Relaxed structures from a DFT study of these cases:
- an S vacancy with added N near the interface of amorphous HfO2 on monolayer MoS2
- an S vacancy near the interface of amorphous HfO2 on monolayer MoS2

They can include metastable forms and reference structures, such as a clean host or a free molecule. Learned potentials proposed many of the starting structures, and made any amorphous part.

A periodic cell (H8Hf46Mo16NO96S31, charge +1), relaxed in HSE06+D3(BJ):
198
Lattice="12.6898 0 0 0 10.9897 0 0 0 19.6023" pbc="T T T"
S 4.383 1.33 1.365
S 7.567 1.342 1.548
S 5.981 4.077 1.545
S 10.753 6.835 1.542
S 12.351 9.595 1.545
S 1.224 1.338 1.569
S 10.752 1.353 1.594
S 2.797 4.066 1.578
S 9.175 4.09 1.557
S 12.332 4.085 1.562
S 1.235 6.82 1.564
S 4.38 6.815 1.575
S 7.566 6.836 1.551
S 2.824 9.577 1.559
S 5.97 9.578 1.572
S 9.155 9.607 1.58
Mo 9.14 0.442 3.098
Mo 12.345 0.421 3.106
Mo 2.883 0.461 3.068
Mo 5.904 0.464 3.051
Mo 4.399 3.075 3.056
Mo 1.216 3.164 3.116
Mo 7.573 3.177 3.075
Mo 10.749 3.191 3.113
Mo 2.812 5.891 3.107
Mo 5.986 5.903 3.083
Mo 9.155 5.928 3.079
Mo 12.333 5.919 3.092
Mo 4.396 8.645 3.103
Mo 1.242 8.658 3.084
Mo 7.551 8.665 3.087
Mo 10.763 8.669 3.073
N 4.39 1.335 3.974
S 1.256 1.325 4.622
S 10.732 1.348 4.635
S 7.517 1.354 4.609
S 2.839 4.035 4.626
S 5.974 4.051 4.596
S 9.148 4.109 4.629
S 12.33 4.11 4.645
S 1.234 6.826 4.63
S 4.41 6.805 4.635
S 7.566 6.834 4.616
S 10.735 6.841 4.61
S 2.831 9.595 4.612
S 5.96 9.611 4.62
S 9.156 9.566 4.59
S 12.351 9.563 4.61
H 9.058 10.13 6.693
H 9.063 3.423 7.147
H 11.212 7.444 7.056
O 2.481 2.032 7.181
O 11.898 10.673 7.238
O 12.082 2.578 7.292
O 12.124 7.534 7.343
O 9.162 10.822 7.349
H 6.317 5.45 7.464
O 6.747 6.317 7.544
Hf 10.743 1.21 7.567
O 1.609 4.785 7.59
O 3.638 6.649 7.624
O 5.339 3.915 7.79
O 4.313 9.822 7.804
O 8.986 2.821 7.9
O 1.907 9.801 7.93
O 5.176 1.114 8.239
Hf 3.097 0.537 8.297
Hf 1.054 2.875 8.31
Hf 3.608 4.761 8.286
O 11.017 5.027 8.319
Hf 12.661 9.307 8.392
O 7.572 9.012 8.473
Hf 0.108 5.84 8.556
Hf 3.253 8.255 8.618
Hf 6.592 2.612 8.661
Hf 5.982 10.245 8.838
O 1.29 7.548 9.033
O 7.505 0.698 9.244
O 1.06 1.141 9.28
Hf 7.218 7.083 9.255
O 9.114 6.447 9.428
O 10.713 8.857 9.39
Hf 9.112 10.078 9.408
O 10.494 0.718 9.452
O 2.968 3.229 9.561
O 7.506 4.387 9.555
Hf 9.63 4.423 9.6
O 5.306 8.11 9.556
O 0.561 4.274 9.857
O 3.731 5.553 10.167
O 3.175 0.186 10.302
O 0.449 9.733 10.338
O 12.223 6.564 10.439
O 5.962 2.557 10.523
O 11.121 3.206 10.575
O 3.065 8.301 10.734
O 8.467 8.557 10.844
O 5.801 10.591 10.769
Hf 10.237 7.365 10.929
O 8.568 2.656 11.032
O 6.503 6.234 11.062
Hf 1.183 0.542 11.175
Hf 0.891 7.971 11.162
Hf 10.323 1.586 11.328
Hf 4.63 7.001 11.281
O 8.891 10.947 11.311
Hf 7.117 1.081 11.426
O 10.287 5.359 11.364
Hf 2.987 3.993 11.453
Hf 6.873 4.175 11.555
Hf 12.227 4.684 11.62
Hf 4.055 10.222 11.85
O 1.541 5.405 11.952
O 1.824 2.311 12.084
O 11.663 8.281 12.112
O 12.07 0.784 12.194
O 4.921 4.253 12.291
O 5.23 8.62 12.477
O 2.088 10.257 12.469
Hf 8.301 9.323 12.758
O 4.577 0.657 13.031
O 6.892 2.449 13.043
O 8.219 4.705 13.038
O 9.311 7.421 12.985
O 1.546 7.892 13.011
O 3.796 6.551 13.129
O 7.158 10.892 13.171
O 9.844 1.714 13.306
O 12.347 3.599 13.355
O 9.991 9.854 13.522
O 12.233 6.172 13.643
O 2.823 4.035 13.675
Hf 1.821 6.083 13.968
Hf 11.097 7.967 14.043
Hf 11.223 0.377 14.132
Hf 1.359 2.612 14.129
O 6.063 5.981 14.199
Hf 8.58 3.047 14.279
Hf 5.055 7.764 14.319
Hf 5.936 0.925 14.431
Hf 4.678 4.495 14.435
Hf 8.098 6.315 14.398
O 7.22 8.343 14.381
Hf 1.641 9.465 14.365
O 12.297 9.609 14.526
O 1.74 0.552 14.658
O 3.596 9.122 14.823
O 4.836 2.534 15.139
O 10.047 6.21 15.13
Hf 11.614 4.806 15.161
O 12.49 1.777 15.342
O 0.98 4.573 15.308
O 1.397 7.551 15.355
O 7.569 1.816 15.528
O 10.232 3.301 15.452
O 7.867 4.567 15.52
O 3.474 5.847 15.465
O 5.747 10.338 15.657
O 10.234 0.56 15.812
O 10.009 8.736 15.88
O 2.308 2.605 16.099
O 12.04 6.544 16.424
O 5.279 7.838 16.351
O 7.89 6.983 16.485
O 5.33 4.54 16.607
Hf 7.099 8.944 16.554
O 1.69 9.69 16.627
Hf 1.326 0.735 16.702
Hf 3.927 9.527 16.831
Hf 11.275 2.106 17.026
Hf 4.276 2.469 17.093
O 11.884 4.093 17.149
Hf 10.236 7.138 17.107
Hf 0.879 7.737 17.227
O 8.126 10.542 17.176
O 3.381 0.547 17.296
Hf 1.27 3.997 17.275
Hf 7.24 5.106 17.325
Hf 10.318 10.204 17.341
O 12.12 0.149 17.415
Hf 3.843 5.998 17.434
Hf 7.797 1.581 17.49
O 1.682 5.932 17.849
O 3.106 7.93 17.799
O 5.851 1.582 17.914
O 11.694 8.473 17.931
O 0.601 2.23 18.007
O 3.295 4.008 18.049
O 7.842 3.465 18.147
O 5.688 9.485 18.132
O 9.788 1.312 18.191
O 9.22 5.683 18.228
O 9.084 8.545 18.285
O 5.704 6.146 18.53
H 5.872 10.377 18.452
H 9.597 4.869 18.569
H 5.865 7.012 18.912
H 9.006 8.397 19.226

A periodic cell (H8Hf46Mo16NO96S31, charge -1), relaxed in HSE06+D3(BJ):
198
Lattice="12.6898 0 0 0 10.9897 0 0 0 19.6023" pbc="T T T"
S 4.421 1.405 1.356
S 1.274 1.391 1.548
S 7.595 1.393 1.526
S 6.007 4.135 1.529
S 1.278 6.892 1.535
S 7.6 6.897 1.53
S 10.792 6.879 1.53
S 2.862 9.668 1.526
S 6.017 9.669 1.549
S 12.387 9.655 1.524
S 10.795 1.41 1.582
S 2.851 4.134 1.554
S 9.212 4.135 1.554
S 12.38 4.135 1.553
S 4.419 6.913 1.553
S 9.203 9.665 1.553
Mo 2.942 0.54 3.038
Mo 5.924 0.547 3.035
Mo 4.438 3.126 3.032
Mo 9.181 0.489 3.084
Mo 12.385 0.468 3.093
Mo 1.275 3.22 3.095
Mo 7.598 3.229 3.062
Mo 10.793 3.242 3.11
Mo 2.864 5.976 3.08
Mo 6.011 5.979 3.064
Mo 9.187 5.98 3.067
Mo 12.386 5.977 3.075
Mo 1.278 8.732 3.059
Mo 4.437 8.745 3.075
Mo 7.601 8.731 3.063
Mo 10.804 8.72 3.051
N 4.437 1.402 4.058
S 1.319 1.377 4.609
S 7.537 1.404 4.605
S 10.767 1.39 4.634
S 2.905 4.102 4.614
S 5.99 4.109 4.589
S 9.173 4.156 4.616
S 12.391 4.163 4.628
S 1.29 6.899 4.612
S 4.445 6.903 4.607
S 7.593 6.901 4.599
S 10.777 6.893 4.588
S 9.196 9.615 4.568
S 12.394 9.614 4.589
S 2.872 9.692 4.602
S 6.004 9.699 4.607
H 9.009 10.126 6.657
H 11.341 7.444 6.858
H 8.991 3.401 7.124
O 2.492 2.051 7.24
O 11.902 10.677 7.272
O 12.051 2.581 7.358
H 6.295 5.436 7.433
O 12.164 7.526 7.351
O 9.155 10.772 7.354
Hf 10.718 1.199 7.513
O 1.589 4.77 7.624
O 6.721 6.295 7.568
O 3.634 6.619 7.658
O 5.328 3.89 7.817
O 4.302 9.802 7.829
O 8.936 2.824 7.9
O 1.901 9.785 7.962
Hf 3.093 0.523 8.305
O 5.169 1.094 8.259
Hf 1.037 2.861 8.337
Hf 3.59 4.729 8.283
O 11.007 5.016 8.339
Hf 12.656 9.297 8.395
O 7.559 8.985 8.489
Hf 0.096 5.831 8.559
Hf 3.244 8.233 8.628
Hf 6.588 2.595 8.652
Hf 5.976 10.224 8.838
O 1.285 7.525 9.064
O 7.496 0.673 9.248
O 1.055 1.122 9.3
Hf 7.202 7.056 9.261
O 10.45 0.727 9.422
O 9.102 6.429 9.437
O 10.71 8.845 9.408
Hf 9.106 10.061 9.394
O 2.96 3.217 9.597
O 7.492 4.379 9.571
Hf 9.616 4.406 9.599
O 5.296 8.086 9.572
O 0.552 4.262 9.884
O 3.716 5.538 10.179
O 3.171 0.176 10.315
O 12.207 6.55 10.449
O 0.442 9.716 10.352
O 5.961 2.534 10.524
O 11.108 3.196 10.586
O 3.059 8.291 10.749
O 5.794 10.568 10.774
Hf 10.225 7.352 10.932
O 8.458 8.538 10.854
O 8.559 2.635 11.028
O 6.492 6.215 11.08
Hf 1.181 0.524 11.185
Hf 0.879 7.953 11.171
Hf 10.313 1.562 11.309
Hf 4.621 6.98 11.287
O 8.883 10.925 11.308
Hf 7.112 1.059 11.422
O 10.271 5.345 11.371
Hf 2.971 3.99 11.464
Hf 6.86 4.151 11.558
Hf 12.209 4.674 11.627
Hf 4.047 10.197 11.853
O 1.523 5.402 11.969
O 1.813 2.294 12.1
O 11.652 8.261 12.122
O 12.057 0.767 12.184
O 4.909 4.227 12.298
O 5.224 8.601 12.486
O 2.083 10.237 12.48
Hf 8.287 9.3 12.761
O 4.568 0.625 13.043
O 6.884 2.425 13.043
O 8.211 4.679 13.036
O 9.3 7.4 12.991
O 1.536 7.877 13.023
O 3.783 6.534 13.131
O 7.15 10.873 13.173
O 9.833 1.695 13.294
O 12.336 3.588 13.363
O 9.979 9.834 13.517
O 2.808 4.024 13.688
O 12.22 6.16 13.659
Hf 1.808 6.071 13.982
Hf 11.209 0.362 14.124
Hf 1.344 2.599 14.136
Hf 11.08 7.95 14.052
O 6.052 5.961 14.19
Hf 8.567 3.021 14.28
Hf 5.045 7.744 14.328
Hf 5.929 0.896 14.442
Hf 4.666 4.479 14.445
Hf 8.086 6.292 14.399
O 7.209 8.316 14.385
Hf 1.627 9.447 14.376
O 12.283 9.595 14.52
O 1.725 0.533 14.659
O 3.579 9.093 14.832
O 4.817 2.507 15.13
O 10.034 6.187 15.134
Hf 11.6 4.788 15.174
O 12.472 1.759 15.332
O 0.967 4.56 15.318
O 10.22 3.28 15.445
O 1.364 7.535 15.367
O 7.559 1.792 15.532
O 7.849 4.541 15.508
O 3.465 5.845 15.465
O 5.733 10.302 15.651
O 10.221 0.535 15.798
O 9.996 8.708 15.87
O 2.286 2.586 16.096
O 12.022 6.517 16.449
O 5.265 7.81 16.353
O 7.879 6.948 16.475
O 5.317 4.521 16.579
Hf 7.087 8.905 16.583
O 1.672 9.672 16.631
Hf 1.31 0.716 16.702
Hf 3.917 9.508 16.839
Hf 11.26 2.082 17.024
Hf 4.259 2.45 17.088
O 11.868 4.067 17.147
Hf 10.216 7.121 17.117
O 8.11 10.521 17.142
Hf 0.86 7.72 17.245
O 3.367 0.528 17.279
Hf 1.255 3.977 17.286
Hf 7.236 5.074 17.328
Hf 10.298 10.188 17.341
O 12.105 0.124 17.392
Hf 3.832 5.985 17.443
Hf 7.779 1.548 17.503
O 1.669 5.914 17.838
O 3.083 7.91 17.783
O 5.832 1.57 17.886
O 11.661 8.466 17.92
O 0.578 2.204 17.991
O 3.279 3.994 18.023
O 7.857 3.432 18.117
O 5.669 9.449 18.124
O 9.778 1.264 18.17
O 9.195 5.662 18.215
O 9.031 8.528 18.258
O 5.694 6.064 18.504
H 5.851 10.298 18.541
H 9.557 4.902 18.677
H 5.85 6.737 19.171
H 8.929 8.431 19.207

A periodic cell (H8Hf46Mo16NO96S31, net moment 1 μB), relaxed in HSE06+D3(BJ):
198
Lattice="12.6898 0 0 0 10.9897 0 0 0 19.6023" pbc="T T T"
S 4.397 1.367 1.37
S 7.579 1.369 1.533
S 5.991 4.108 1.531
S 1.249 6.857 1.546
S 7.577 6.867 1.539
S 10.766 6.859 1.535
S 2.836 9.62 1.536
S 12.362 9.626 1.533
S 1.239 1.365 1.552
S 10.767 1.38 1.587
S 2.814 4.102 1.56
S 9.189 4.113 1.554
S 12.348 4.111 1.555
S 4.393 6.862 1.56
S 5.988 9.619 1.555
S 9.17 9.636 1.567
Mo 2.895 0.494 3.049
Mo 5.919 0.499 3.039
Mo 4.412 3.113 3.039
Mo 12.36 0.445 3.098
Mo 9.153 0.467 3.091
Mo 1.239 3.192 3.102
Mo 7.58 3.203 3.066
Mo 10.765 3.217 3.11
Mo 2.83 5.933 3.089
Mo 5.992 5.94 3.071
Mo 12.353 5.949 3.081
Mo 9.165 5.955 3.072
Mo 1.256 8.696 3.069
Mo 4.41 8.695 3.085
Mo 7.567 8.698 3.075
Mo 10.777 8.695 3.062
N 4.406 1.37 4.007
S 1.28 1.353 4.615
S 7.521 1.382 4.606
S 10.744 1.369 4.634
S 2.862 4.07 4.617
S 5.977 4.081 4.591
S 9.154 4.132 4.621
S 12.356 4.137 4.634
S 1.256 6.864 4.619
S 4.42 6.854 4.618
S 7.572 6.867 4.607
S 10.75 6.867 4.598
S 2.846 9.642 4.606
S 9.169 9.59 4.579
S 12.368 9.589 4.598
S 5.973 9.652 4.612
H 9.031 10.129 6.674
H 11.273 7.443 6.957
H 9.027 3.412 7.135
O 2.489 2.04 7.211
O 12.069 2.58 7.326
O 12.146 7.529 7.348
O 11.902 10.675 7.256
O 9.161 10.797 7.351
Hf 10.732 1.205 7.541
H 6.306 5.441 7.453
O 1.603 4.777 7.608
O 6.734 6.305 7.558
O 3.638 6.634 7.643
O 5.335 3.902 7.804
O 4.309 9.812 7.817
O 8.961 2.823 7.9
O 1.906 9.793 7.947
O 5.175 1.104 8.248
Hf 3.097 0.529 8.303
Hf 1.049 2.868 8.323
Hf 3.601 4.745 8.286
O 11.014 5.021 8.329
Hf 12.66 9.302 8.394
O 7.567 8.998 8.481
Hf 0.105 5.835 8.558
Hf 3.251 8.245 8.624
Hf 6.593 2.604 8.657
Hf 5.981 10.235 8.839
O 1.29 7.536 9.049
O 7.503 0.685 9.246
O 1.061 1.131 9.291
Hf 7.212 7.07 9.259
O 10.473 0.723 9.437
O 9.11 6.438 9.432
O 10.713 8.851 9.399
Hf 9.111 10.069 9.401
O 2.967 3.223 9.58
O 7.501 4.383 9.563
Hf 9.625 4.415 9.599
O 5.303 8.099 9.565
O 0.558 4.268 9.87
O 3.726 5.545 10.174
O 3.176 0.181 10.31
O 0.448 9.724 10.345
O 12.217 6.556 10.444
O 5.963 2.546 10.523
O 11.116 3.201 10.58
O 3.064 8.296 10.742
O 8.465 8.547 10.848
O 5.799 10.579 10.771
Hf 10.233 7.358 10.93
O 8.566 2.645 11.03
O 6.5 6.225 11.072
Hf 1.184 0.532 11.18
Hf 0.887 7.962 11.167
Hf 10.32 1.574 11.318
Hf 4.628 6.99 11.284
O 8.889 10.936 11.309
Hf 7.117 1.069 11.423
O 10.281 5.352 11.367
Hf 2.982 3.99 11.459
Hf 6.869 4.163 11.556
Hf 12.22 4.678 11.623
Hf 4.053 10.209 11.852
O 1.534 5.402 11.961
O 1.821 2.302 12.093
O 11.66 8.271 12.116
O 12.066 0.775 12.188
O 4.918 4.239 12.295
O 5.23 8.61 12.482
O 2.088 10.246 12.474
Hf 8.296 9.311 12.759
O 4.574 0.642 13.037
O 6.89 2.437 13.042
O 8.217 4.692 13.036
O 9.308 7.41 12.987
O 1.543 7.883 13.016
O 3.792 6.542 13.13
O 7.156 10.882 13.171
O 9.841 1.704 13.299
O 12.343 3.593 13.359
O 9.987 9.844 13.519
O 2.818 4.029 13.681
O 12.228 6.165 13.65
Hf 1.816 6.076 13.974
Hf 11.09 7.958 14.047
Hf 11.218 0.369 14.127
Hf 1.354 2.605 14.132
O 6.06 5.971 14.195
Hf 8.576 3.034 14.278
Hf 5.052 7.754 14.323
Hf 5.935 0.91 14.435
Hf 4.675 4.486 14.441
Hf 8.094 6.304 14.398
O 7.216 8.329 14.383
Hf 1.635 9.456 14.37
O 12.292 9.602 14.522
O 1.735 0.542 14.658
O 3.589 9.107 14.826
O 4.829 2.52 15.135
O 10.043 6.198 15.131
Hf 11.609 4.796 15.167
O 12.483 1.767 15.336
O 0.975 4.565 15.312
O 10.228 3.29 15.448
O 1.382 7.542 15.361
O 7.566 1.804 15.529
O 7.86 4.554 15.513
O 3.472 5.845 15.465
O 5.742 10.319 15.65
O 10.229 0.547 15.803
O 10.006 8.721 15.873
O 2.299 2.595 16.096
O 12.033 6.529 16.436
O 5.273 7.824 16.353
O 7.887 6.966 16.48
O 5.326 4.529 16.593
Hf 7.093 8.925 16.567
O 1.683 9.68 16.628
Hf 1.32 0.725 16.701
Hf 3.922 9.516 16.834
Hf 11.27 2.094 17.024
Hf 4.27 2.458 17.09
O 11.878 4.079 17.147
Hf 10.228 7.13 17.111
Hf 0.872 7.727 17.235
O 8.12 10.53 17.157
O 3.375 0.537 17.287
Hf 1.264 3.986 17.279
Hf 7.241 5.09 17.325
Hf 10.31 10.196 17.339
O 12.115 0.136 17.402
Hf 3.839 5.991 17.438
Hf 7.79 1.564 17.494
O 1.678 5.922 17.843
O 3.096 7.92 17.791
O 5.844 1.571 17.899
O 11.681 8.469 17.924
O 0.592 2.216 17.998
O 3.289 3.999 18.034
O 7.85 3.447 18.131
O 5.678 9.477 18.124
O 9.785 1.287 18.178
O 9.21 5.67 18.218
O 9.062 8.537 18.271
O 5.702 6.102 18.515
H 5.858 10.36 18.471
H 9.582 4.881 18.619
H 5.866 6.886 19.044
H 8.976 8.421 19.218
